Compound; Case; Theory; Remark; D(0 K) [eV]
unimolecular decomposition MoOCl₃⁻ → Cl⁻ + MoOCl₂ in vacuum; -; ωB97M-V//ωB97X-D3(BJ); not checked against measurements; 2.87
the gas-phase dissociation TaCl5(thf)⁺ → TaCl5 + THF⁺; thf: tetrahydrofuran; ωB97M-V//ωB97X-D3(BJ); not checked against measurements; 0.90
gas-phase reaction NF₂Br⁻ (weakly bound complex) → NF₂ + Br⁻; -; ωB97M-V//ωB97X-D3(BJ); not checked against measurements; 0.16
the gas-phase dissociation tBuSH⁺ → tBu + SH⁺; parent molecule: tert-butanethiol; ωB97M-V//ωB97X-D3(BJ); not checked against measurements; 4.51
the gas-phase dissociation Ga(Me-amd)⁺ → Ga⁺ + Me-amd; Me-amd: N,N'-dimethylacetamidinato; ωB97M-V//ωB97X-D3(BJ); not checked against measurements; 2.20
the gas-phase dissociation AuCl(CO)⁻ → Au(CO) + Cl⁻; -; ωB97M-V//ωB97X-D3(BJ); not checked against measurements; 1.89
the gas-phase dissociation WO2I2⁺ → WO2I⁺ + I; -; ωB97M-V//ωB97X-D3(BJ); not checked against measurements; 2.15
the gas-phase dissociation V(CF3)Cl3⁺ → VCl3 + CF3⁺; -; ωB97M-V//ωB97X-D3(BJ); not checked against measurements; 0.86
TeBr₄⁻(g) → TeBr₃⁻(g) + Br(g); -; ωB97M-V//ωB97X-D3(BJ); not checked against measurements; 1.36
As(O)H⁻(g) → AsO⁻(g) + H(g); -; ωB97M-V//ωB97X-D3(BJ); not checked against measurements; 2.51
the gas-phase dissociation Si(nBu)F3⁺ → Si(nBu)F2⁺ + F; -; ωB97M-V//ωB97X-D3(BJ); not checked against measurements; 3.65
gas-phase dissociation GaMe(CF3)⁻ → Ga(CF3)⁻ + CH3; -; ωB97M-V//ωB97X-D3(BJ); not checked against measurements; 2.60
unimolecular decomposition ZrHF₂⁻ → H⁻ + ZrF₂ in vacuum; -; ωB97M-V//ωB97X-D3(BJ); "not checked against measurements; a ground state's spin is unsure"; 3.32
gas-phase dissociation BCl2(acac)⁺ → BCl2⁺ + acac; acac: acetylacetonato; ωB97M-V//ωB97X-D3(BJ); not checked against measurements; 3.77
gas-phase dissociation HfEt(NMe2)⁺ (rearranged) → HfEt⁺ (rearranged) + NMe2; -; ωB97M-V//ωB97X-D3(BJ); "not checked against measurements; spin-contaminated"; 4.28
gas-phase formation of PF₃⁻ from Pt(PF₃)⁻ by loss of atomic Pt; -; ωB97M-V//ωB97X-D3(BJ); "not checked against measurements; unsure, as CCSD(T) disagrees; includes a large, rough spin-orbit shift; a ground state's spin is unsure"; 4.18